Calculated properties

F-terminated m-ZrO2(-111) (18.0 F nm⁻²), ligand transfer F* + AlCl(CH3)2 → CH3* + AlFCl(CH3), which hands CH3 to a top Zr atom (originally bonded to 5 F and 3 O; already with 2 CH3 in place of as many F), 1.33 nm^2 surface supercell by r²SCAN+rVV10 (remark: a surface atom is also pulled from its site; the starting surface has a lower form; the surface is metastable, as it has a lower form) -> new carbon–zirconium bond length in the product 2.19 Å